DFT results

According to r2SCAN meta-GGA, HfTi2TaO8 (Pm, #6) has a formation energy of -3.3 eV/atom.
At the MACE-MPA-0 (machine-learned potential) level, SnSi2Ge3 (Cm, #8) (Cm-ordered) shows a formation energy of 0.1 eV/atom.